LDA run on PdAg₂Cl₆ (R3̄, #148) finished: volume = 20.4 Å³ per atom
HSE06 run on Ga(NH3)2F3 (C2/m) finished: calculated band gap = 7.21 eV
HSE06 run on VO₂F (Pc, #7) finished: calculated band gap = 3.14 eV
HSE06 run on WAgSbO₆ (Ima2, #46) finished: calculated band gap = 3.63 eV
PBEsol, from the optical spectrum run on BaPt (P63/mmc), wavelength: 1064, thickness: 10 finished: plasma energy of the free electrons = 2.36 eV
r2SCAN run on NaClO3 (R3) finished: density = 2.47 g/cm³, cohesive energy = 2.88 eV/atom; vs experimental value: NaClO3 (P213): density = 2.5 g/cm³ (given as specific gravity)
r2SCAN run on Be3Al3C3N (R3m) finished: formation energy = -0.47 eV per atom
Boltzmann equation in r²SCAN run on double perovskite WZnBa₂O₆, temperature: 300 finished: mean lattice thermal conductivity in r2SCAN at 300 K = 4.55 W/(m K)